With r2SCAN+rVV10, we obtain for LaSb3Te6 (space group P21/m) a mean La Bader volume of 23.2 Å3, a mean Sb Bader volume of 26.6 Å3 and a mean Te Bader volume of 40.1 Å3.
Calculations on Sc₄AsS₃ (space group #65) with r2SCAN meta-GGA yield a mean Sc Bader volume of 10.8 Å3, a mean As Bader volume of 28.3 Å3 and a mean S Bader volume of 25.2 Å3.
With r2SCAN+rVV10, we obtain for SiS₂ (silicon disulfide) (space group #14) a mean Si Bader volume of 5.6 Å3 and a mean S Bader volume of 33.0 Å3.
Calculations on CoFeZr₄P₂ (space group #6) with r2SCAN meta-GGA yield a mean Zr Bader volume of 14.7 Å3, a mean Fe Bader volume of 18.0 Å3, a mean Co Bader volume of 17.6 Å3 and a mean P Bader volume of 20.4 Å3.
Calculations on NiCoMnGe (space group #216) with r2SCAN meta-GGA yield a mean Mn Bader volume of 10.3 Å3, a mean Co Bader volume of 11.7 Å3, a mean Ni Bader volume of 12.1 Å3 and a mean Ge Bader volume of 14.2 Å3.
With r2SCAN+rVV10, we obtain for C₁₄H₂₁NO₂S (space group #1) a mean C Bader volume of 9.6 Å3, a mean H Bader volume of 6.7 Å3, a mean O Bader volume of 18.3 Å3, a mean N Bader volume of 13.5 Å3 and a mean S Bader volume of 5.5 Å3.
Calculations on Zn₂HgK₂Br₆ (space group #2) with r2SCAN+rVV10 yield a mean K Bader volume of 22.8 Å3, a mean Hg Bader volume of 42.9 Å3, a mean Zn Bader volume of 13.4 Å3 and a mean Br Bader volume of 38.9 Å3.
With r2SCAN meta-GGA, we obtain for Ni₃LaAs₂ (space group #12) a mean La Bader volume of 21.5 Å3, a mean Ni Bader volume of 12.4 Å3 and a mean As Bader volume of 19.3 Å3.